We ran r2SCAN+U shifted to the HSE06 gap on BaVWO6 (C2) and found that its long-wavelength limit of the optical refractive index n∞ is 2.03, its electronic contribution to the dielectric constant is 4.14, its index of refraction n for 589 nm light is 2.10, its optical birefringence (λ → ∞) is 0.197, its double refraction for 589 nm light is 0.238 and its Abbe number is 16.

When orthorhombic HfMn10Si2 (Cmcm, No. 63) is calculated with r²SCAN, the magnetic moment at the Hf site is -0.36 μB.